DFT results

Crystal & Space group & Method & Result \\
\hline
NiAl$_2$ & Fm-3m & phonons alone in PBEsol, at 300 K & electron λ$_{mfp}$(300 K) 14.8 nm \\
TlAgHfTe$_3$ & Cmcm & HSE06 & calculated minimum direct band gap 0.56 eV \\